First-principles data

crystal  space group  functional  v$_{t}$ (polycrystal) [km s⁻¹]  Θ$_{D}$ (elastic) [K]
Al$_{2}$Pd$_{5}$Pt$_{7}$Zn$_{2}$  I-42m, tetragonal  PET-OMat-S (machine-learned potential)  1.899  258.3
Ta3Nb4W  Pmmm  PET-OMat-S (machine-learned potential)  1.386  179.3
GeN$_{4}$O$_{2}$Si$_{2}$Ti  P1, triclinic  PBE  4.301  592.8
MgS$_{3}$Te$_{3}$Zn$_{5}$  P31m, trigonal  PET-OMAD-S (machine-learned potential)  2.154  248.6
LiAlSiGeO6  C2  SevenNet-0 (machine-learned potential)  4.050  613.0
V2CoNiSiGe  I212121  SevenNet-l3i5 (machine-learned potential)  2.474  347.8
CGe$_{3}$Si$_{4}$  P-43m, cubic  PET-OMAD-S (machine-learned potential)  3.527  447.6
CGe$_{4}$Si$_{4}$Sn  Imm2, orthorhombic  PBE  3.423  411.7
AsB$_{12}$P  R3m, rhombohedral  PBEsol  7.587  1196
Li$_{4}$PSb$_{3}$Zn$_{4}$  P-43m, cubic  PET-MAD-S 1.6 (machine-learned potential)  2.672  325.6
ordered Al$_{0.5}$In$_{0.5}$N  P-4m2, tetragonal  PET-OMat-S (machine-learned potential)  3.871  544.1
AlBCu$_{2}$Se$_{4}$  I-4, tetragonal  PET-OMat-S (machine-learned potential)  2.667  328.2
luzonite-type Al$_{0.25}$Ga$_{0.75}$As  -  PBEsol  2.918  339.5
CuInY$_{2}$  P4/mmm, tetragonal  r²SCAN  2.386  274.0
K2ZnCdO3  P21  MACE-MPA-0 (machine-learned potential)  2.398  307.8
ordered Mg$_{0.75}$Zn$_{0.25}$Se  P-43m, cubic  PET-MAD-S 1.6 (machine-learned potential)  2.321  263.5
MgZnCd2O4  Amm2  SevenNet-l3i5 (machine-learned potential)  2.301  316.7
Ca$_{2}$MoO$_{8}$W  I-4, tetragonal  LDA  2.429  353.2
NaSbSeTe  P2/m, monoclinic  MACE-MPA-0+D3(BJ) (machine-learned potential)  1.917  209.8
CdMgO$_{4}$Zn$_{2}$  Amm2, orthorhombic  SevenNet-l3i5 (machine-learned potential)  2.369  329.8
Al$_{2}$GaInO$_{8}$Zn$_{2}$  C2/m, monoclinic  MACE-MPA-0+D3(BJ) (machine-learned potential)  3.778  570.5
Ni$_{3}$PtSb$_{4}$Y$_{4}$  P-43m, cubic  SevenNet-l3i5 (machine-learned potential)  2.134  254.2
ordered Al$_{0.75}$In$_{0.25}$Sb  P-43m, cubic  PET-OMAD-S+D3(BJ) (machine-learned potential)  2.382  256.2
GePd$_{6}$Si$_{2}$  P-6, hexagonal  MACE-MPA-0 (machine-learned potential)  2.263  309.1
AlAs$_{3}$In$_{3}$P  Amm2, orthorhombic  PBEsol  2.483  278.0
Cl$_{6}$CsRbSn  F-43m, cubic  PET-MAD-S 1.6+D3(BJ) (machine-learned potential)  1.583  169.8
Hg$_{3}$SSe$_{2}$TeZn  Pm, monoclinic  Stillinger-Weber (force field)  1.637  182.2
HfZr3Si4S4  I4mm  PET-OMat-S+D3(BJ) (machine-learned potential)  4.188  540.9
In$_{4}$N$_{3}$P  P-43m, cubic  PBE  2.626  331.5
MoO$_{9}$W$_{2}$  Cmmm, orthorhombic  r2SCAN+rVV10  4.587  616.2
ordered TaW$_{0.5}$Mo$_{0.5}$  Immm, orthorhombic  PBEsol  2.296  302.3
Ge$_{2}$O$_{6}$Ti  C2, monoclinic  SevenNet-0 (machine-learned potential)  2.254  291.5